InIrS (space group #31) by r2SCAN -> elastic constant (C44) 84.5 GPa, elastic constant (C55) 75.1 GPa, elastic constant (C66) 41.8 GPa
As2Se3 (space group P-1) by r2SCAN+rVV10 -> mean Bader charge (As) 0.54 e, mean Bader charge (Se) -0.36 e
LiCu(SO<sub>4</sub>)(OH) (space group #11) by r2SCAN+U -> mean Bader charge (Li) 0.92 e, mean Bader charge (Cu) 1.30 e, mean Bader charge (H) 0.61 e, mean Bader charge (S) 4.09 e, mean Bader charge (O) -1.38 e
Sr<sub>4</sub>PdGa (space group #15) by r2SCAN -> states at the Fermi level per eV per atom of its element (Sr 4d) 0.46, states at the Fermi level per eV per atom of its element (Pd 4d) 0.044, states at the Fermi level per eV per atom of its element (Ga 4s) 0.019, states at the Fermi level per eV per atom of its element (Ga 4p) 0.81
Sc<sub>2</sub>Pt<sub>9</sub>Sb (space group #123) by r2SCAN -> states at the Fermi level per eV per atom of its element (Sc 3d) 0.15, states at the Fermi level per eV per atom of its element (Pt 5d) 0.55, states at the Fermi level per eV per atom of its element (Sb 5s) 0.004, states at the Fermi level per eV per atom of its element (Sb 5p) 0.17
ScZrB<sub>24</sub> (space group #166) by r2SCAN -> states at the Fermi level 0.089 per eV per atom
CaAu<sub>3</sub>Ga<sub>3</sub> (space group #11) by r2SCAN -> states at Fermi level with spin-orbit coupling 0.36 per eV per atom
LaScAu<sub>4</sub>Zn<sub>2</sub> (space group #166) by r2SCAN -> states at the Fermi level per eV per atom of its element (La 5d) 1.17, states at the Fermi level per eV per atom of its element (La 4f) 0.12, states at the Fermi level per eV per atom of its element (Sc 3d) 1.09, states at the Fermi level per eV per atom of its element (Au 5d) 0.070, states at the Fermi level per eV per atom of its element (Zn 3d) 0.007